Within WC, Co4NiPtGa6 in I4/mmm, tetragonal (15 GPa) is found to have a density of electronic states g(E) within roughly 0.4 eV on either side of the Fermi level of 0.399 states/eV per atom.
CsAlSi in P63/mmc, hexagonal was studied in M05-2X, where its theoretical electronic band gap equals 2.2 eV.
Within MACE-MPA-0 (machine-learned potential), La3Au2Zn in P4/mmm, tetragonal is found to have a Γ-point frequency of the computational cell's topmost phonon branch of 107.4 1/cm.
B4P3Sb in P3m1, trigonal (+1% [1-100] uniaxial strain) was studied in PET-OMat-S (machine-learned potential), where its V/N equals 13 Å³ per atom.
TaNb3W2Mo2 in I4mm, tetragonal was studied in r2SCAN, where its ρ equals 12.65 g/cm³, its average nearest-neighbor distance equals 2.785 Å, its lattice parameter a equals 4.556 Å, its unit-cell edge length c equals 12.89 Å, its mean interatomic distance between tantalum and its 8 nearest neighbouring atoms equals 2.791 Å and its mean interatomic distance between niobium and its 8 nearest neighbouring atoms equals 2.790 Å.
Within PET-OMAD-S (machine-learned potential), SrLaAu2P2 in P-3m1, trigonal is found to have a V/N of 22 Å³ per atom.
Within HSE06, Mg2PtCu in P4/mmm, tetragonal is found to have a formation enthalpy of -0.6 eV atom⁻¹.
In2S3 in R-3c (-3% biaxial strain in the (11-20) plane, other dimensions held) was studied in r2SCAN, where its lowest Γ-point phonon frequency excluding acoustic modes (imaginary reported as negative) equals 66.56 1/cm.